Calculated properties

| Compound | Functional | Calculated least direct gap [eV] |
|---|---|---|
| PbCl2-type BaBrCl | HSE06 | 5.61 |